an AP-stacked CdI₂-type ZnCl₂-on-HfS₂ bilayer in the AbC BaC registry (stacking sequence read from the bottom up, capital letters denote anions, lattice-matched by strain) was studied in LDA (remark: not checked against measurements), where its E_VBM − E_vac (top side) equals -6.231 eV and its conduction band edge Ec relative to the vacuum level on the upper side equals -5.435 eV.